[r2SCAN+rVV10] P21/c HfO2 with 6.25% of the cations replaced by Er, charge-balanced by O vacancies at 1.56% site concentration, 0% biaxial strain relative to the polar phase's (111) plane, lowest-energy orientation for this phase, one Hf30Er2O63 SQS cell (remark: the monoclinic phase is strongly distorted): average bond length l_av of O = 2.123 angstrom